Calculated properties

TmNiIn (P-62m, hexagonal) by r2SCAN -> cell volume per atom 19.2 Å^3/atom